First-principles data

| Crystal | Case | Functional | Remark | G_ads (harmonic), 10 Pa, 200 °C [eV] | G_ads (harmonic), 10 Pa, 300 °C [eV] | G_ads (harmonic), 10 Pa, 400 °C [eV] |
|---|---|---|---|---|---|---|
| Si3H8 adsorbed on the Si-terminated TaSi2(10-12) surface | - | rev-vdW-DF2 | this method missed its lab check on binding energies; some starts fell apart, so it may be short-lived | 0.22 | 0.51 | 0.80 |
| HN(CH3)2 adsorbed on the Si-terminated NiSi2(111) surface | - | optB88-vdW//rev-vdW-DF2 | the same calculation in rev-vdW-DF2 missed its lab check on binding energies | 0.13 | 0.38 | 0.64 |
| adsorbed cyclic CH2CH2CH2CHCH on the NiAl(110) surface exposing both Al and Ni | - | rev-vdW-DF2 | this method missed its lab check on binding energies | 0.67 | 0.90 | 1.14 |
| HN(CH3)2 adsorbate on the Si/Ti-terminated Ti5Si3(0001) facet | - | optB88-vdW//rev-vdW-DF2 | the same calculation in rev-vdW-DF2 missed its lab check on binding energies; the program warned about an electronic state | -0.16 | 0.09 | 0.34 |
| CH2CCCCH2(ads) on the mixed Sc–Si termination of ScSi(010) (unit cell edges c < a < b) | - | r2SCAN+rVV10//rev-vdW-DF2 | the same calculation in rev-vdW-DF2 missed its lab check on binding energies | -2.29 | -2.01 | -1.73 |
| CO adsorbed on Co/Si-terminated CoSi(100) | - | optB88-vdW//rev-vdW-DF2 | the same calculation in rev-vdW-DF2 missed its lab check on binding energies | -0.88 | -0.65 | -0.42 |
| Al(CH3CH(CH2)CH3)Cl2 adsorbate on IrAl(110) with mixed Al/Ir termination | - | RPBE//rev-vdW-DF2 | the same calculation in rev-vdW-DF2 missed its lab check on binding energies | 0.64 | 0.92 | 1.21 |
| Al(CH3CH(CH2)CH3)Br2 fragment on the aluminum-terminated Al3Ti(110) surface | - | optB88-vdW//rev-vdW-DF2 | the same calculation in rev-vdW-DF2 missed its lab check on binding energies | -0.62 | -0.34 | -0.06 |
| SiI3N(CH3)2 adsorbed on Si-terminated ZrSi2(021) (axes c < a < b) | - | rev-vdW-DF2 | this method missed its lab check on binding energies; some starts fell apart, so it may be short-lived | 0.37 | 0.65 | 0.94 |
| CH3 adsorbed on Ru(0001) | - | optB88-vdW//rev-vdW-DF2 | the same calculation in rev-vdW-DF2 missed its lab check on binding energies | -1.12 | -0.87 | -0.63 |
| CH3CH(CH3)NCHCHNC(CH2)CH3 adsorbed on Al/Co-terminated CoAl(110) | - | optB88-vdW//rev-vdW-DF2 | the same calculation in rev-vdW-DF2 missed its lab check on binding energies | -2.14 | -1.79 | -1.44 |
| Mo(C6H6)2(ads) on β-Mo2N(001) (Mo/N-term.) | - | rev-vdW-DF2 | this method missed its lab check on binding energies | -0.47 | -0.20 | 0.07 |
| adsorbed SiHCl3 on Si-terminated tetragonal MoSi2(112) | - | r2SCAN+rVV10//rev-vdW-DF2 | the same calculation in rev-vdW-DF2 missed its lab check on binding energies | 0.78 | 1.01 | 1.24 |
| Rh(CH3COCHCOCH3)3 adsorbed on the (111) face of rhodium | acac: acetylacetonate | optB88-vdW//rev-vdW-DF2 | the same calculation in rev-vdW-DF2 missed its lab check on binding energies | -0.79 | -0.41 | -0.03 |
| TaCl3_ad on N-term. ε-TaN(10-11) | - | r2SCAN+rVV10//rev-vdW-DF2 | the same calculation in rev-vdW-DF2 missed its lab check on binding energies | -4.50 | -4.23 | -3.96 |
| SiClF3 on the Si/Ti-terminated C54 TiSi2(131) surface (a < b < c setting) | - | optB88-vdW//rev-vdW-DF2 | the same calculation in rev-vdW-DF2 missed its lab check on binding energies | 0.51 | 0.75 | 0.98 |
| CH3NH2(ads) on Ir(111) | - | RPBE//rev-vdW-DF2 | the same calculation in rev-vdW-DF2 missed its lab check on binding energies | 0.55 | 0.80 | 1.05 |
| MoO2Cl(ads) on Mo(321) | - | r2SCAN+rVV10//rev-vdW-DF2 | the same calculation in rev-vdW-DF2 missed its lab check on binding energies | -5.62 | -5.32 | -5.02 |
| TiCpCl3 adsorbed on Si-terminated TiSi(210) (axes b < c < a) | - | r2SCAN+rVV10//rev-vdW-DF2 | the same calculation in rev-vdW-DF2 missed its lab check on binding energies | -0.65 | -0.36 | -0.07 |
| CH2CO(ads) on Cu(111) | - | rev-vdW-DF2 | this method missed its lab check on binding energies | 0.75 | 0.97 | 1.19 |
| CO2 adsorbate on the aluminum-terminated (001) face of θ-CuAl2 | - | rev-vdW-DF2 | this method missed its lab check on binding energies | -0.24 | 0.01 | 0.26 |
| CH3CH2CH2CH3 adsorbed on Al-terminated RuAl(100) | - | optB88-vdW//rev-vdW-DF2 | the same calculation in rev-vdW-DF2 missed its lab check on binding energies | 0.66 | 0.89 | 1.11 |
| HF(ads) on Pt(111) | - | optB88-vdW//rev-vdW-DF2 | the same calculation in rev-vdW-DF2 missed its lab check on binding energies | 0.65 | 0.82 | 0.98 |
| cyclo[CH(SiCl3)CHCHCHCH] adsorbate on the Ru/Si-terminated (110) facet of RuSi (CsCl type) | - | rev-vdW-DF2 | this method missed its lab check on binding energies | 0.06 | 0.36 | 0.67 |